DFT results

r²SCAN+rVV10//rev-vdW-DF2 gives SiH2CH3 adsorbate on RhSi(011) in the MnP structure type (axis setting b < a < c), Si-terminated and precovered with 20.2 Rh atoms per nm² (slab area 1.58 × 10⁻¹⁴ cm² per cell) (remark: the same calculation in rev-vdW-DF2 missed its lab check on clean surfaces) a formation energy relative to CH4(g), SiH4(g) and H2(g) of -2.88 eV and a change in adsorption energy relative to the clean surface (positive = weaker binding) of -1.74 eV.

r2SCAN meta-GGA gives a Si vacancy near the interface of Si3N4 on Si(111) (3.7 Å into the Si from interface 1, at a site bonded to 4 Si, Fermi level at the VBM of Si, against Si) (remark: one site in one model; the defect moves or rebonds away from this site; not checked against measurements) a formation energy (q = +1) of 2.56 eV, a formation energy (q = 0) of 1.67 eV, a formation energy (q = -1) of 2.33 eV and a formation energy (q = -2) of 3.50 eV.

HSE06 hybrid DFT gives H interstitial near the amorphous La2O3/amorphous HfO2 interface (on the a-HfO2 side, 5.2 Å from interface 1, bonds: 1 O at charge +1, 3 Hf at charge -1, Fermi level at the valence band maximum of a-La2O3, chemical potential from H2 molecules) (remark: one site in one model; not checked against measurements) a formation energy (q = +1) of -2.21 eV and a formation energy (q = -1) of 3.76 eV.

rev-vdW-DF2 gives Al(CH3)2_ad on the RhAl(110) facet terminated by both Al and Rh and already bearing PF3 at a surface density of 3.0 nm⁻² (slab area 1.01 × 10⁻¹⁴ cm² per cell) (remark: this method missed its lab check on clean surfaces) a formation energy (reference species: Al(s), CH4(g), H2(g)) of -0.16 eV and a change in adsorption energy relative to the clean surface (positive = weaker binding) of -0.04 eV.

HISS gives amorphous In2O3 containing an O_i defect (site hosting a peroxo group at defect charge 0, each O bound to two In (2.12, 2.20 Å for one and 2.17, 2.21 Å for the other), Fermi level at the bottom of the conduction band, with respect to 1/2 O2) (remark: a learned potential made the glass; not checked against measurements, and a related check on crystals missed; a single hole may be bound too weakly; one site in one model; includes a lasting rearrangement of the glass) a defect formation energy, q = -1 of 0.62 eV.

HSE06 hybrid DFT gives interstitial H near the interface of SiO2 on the polar faces of GaN (1.8 Angstrom into the amorphous SiO2 layer from interface 1, the Ga-face (0001) GaN/SiO2 interface, +1 state bonded to 1 O, -1 state bonded to 1 Si, Fermi level at the top of the GaN valence band, against H2 molecules) (remark: one site in one model; its depth differs with its charge; not checked against measurements) a formation energy (q = +1) of -1.85 eV.

HSE06 hybrid DFT predicts that oxygen interstitial (O_i) in low-density amorphous InGaZnO4, density 5.53 g/cc (at a site where it rests at charge 0 as a peroxide ion, with O bonded to Zn at 1.98 Å, In at 2.17 Å, and O bonded to Ga at 1.99 Å, Zn at 2.05 Å, In at 2.57 Å, Fermi level at the conduction band minimum, against ½O2) (remark: a learned potential made the glass; not checked against measurements, and a related check on crystals missed; one site in one model) has a defect formation energy, q = -2 of -0.86 eV.

r²SCAN+rVV10//rev-vdW-DF2 predicts that Ru(acac)2(CO) adsorbed on Al/Ru-terminated RuAl(110) (acac: acetylacetonate) (remark: the same calculation in rev-vdW-DF2 missed its lab check; the slab's lower magnetic state isn't used) has a formation energy ΔEf with respect to solid ruthenium and gaseous CH4, H2O and H2 of 10.45 eV.

r2SCAN meta-GGA gives O interstitial near the amorphous HfO2/amorphous Al2O3 interface (1.8 Å inside amorphous HfO2 from interface 1, 2×Al + 1×O bonding in charge state +2, 4×Al in charge state -2, Fermi level at VBM(a-HfO2), μ referenced to gas-phase O2) (remark: one site in one model; its depth differs with its charge; not checked against measurements) a formation energy (q = +1) of 0.94 eV.

r2SCAN meta-GGA predicts that hydrogen at an interstitial site near the junction of orthorhombic-phase HfO2(100) and amorphous SiO2 (6.1 Å into the orthorhombic HfO2 from interface 2, bonded to 1 O at charge +1, bonded to 2 Hf at charge -1, Fermi level at the VBM of orthorhombic HfO2, against H2 molecules) (remark: one site in one model; not checked against measurements) has a formation energy (q = -1) of 4.37 eV.

optB88-vdW//rev-vdW-DF2 predicts that SiH3* on Si-terminated tetragonal WSi2(112) with W* preadsorbed at 18.5 nm⁻² (slab area 1.24 × 10⁻¹⁴ cm² per cell) (remark: the same calculation in rev-vdW-DF2 missed its lab check on clean surfaces; an adsorbed state may be short-lived; the layer is metastable) has a formation energy ΔEf with respect to gaseous SiH4 and H2 of -2.69 eV.

RPBE//rev-vdW-DF2 gives Ni(CO)3/Ni2Al3(10-11) (Al-terminated) (remark: the same calculation in rev-vdW-DF2 missed its lab check; a bond is so stretched that an adsorbate may be little more than its pieces; some starts fell apart, so it may be short-lived) a formation energy ΔEf with respect to solid nickel and gaseous CH4, H2O and H2 of 5.05 eV.

rev-vdW-DF2 predicts that AlH(iPr-amd) adsorbed on Al/Cu-terminated θ-CuAl2(101) (iPr-amd: N,N'-diisopropylacetamidinate) (remark: this method missed its lab check) has a formation energy ΔEf with respect to solid aluminum and gaseous CH4, NH3 and H2 of 4.77 eV.

r²SCAN+rVV10//rev-vdW-DF2 gives HCO on Al/Cu-terminated η2-CuAl(001) (axis setting b < c < a) (remark: the same calculation in rev-vdW-DF2 missed its lab check) a formation energy relative to CH4(g), H2O(g) and H2(g) of 1.30 eV.

rev-vdW-DF2 gives c-CCH2CH2CHCHCH2CH2CH/Rh(100) (remark: this method missed its lab check) a formation energy ΔEf with respect to gaseous CH4 and H2 of 5.98 eV.

HISS predicts that amorphous gallium zinc oxide (1:1 Ga:Zn) with one O replaced by F (mean over sites, Fermi level at the conduction band minimum, against ½F2 and ½O2) (remark: a learned potential made the glass; not checked against measurements) has a defect formation energy, q = +1 of 0.33 eV.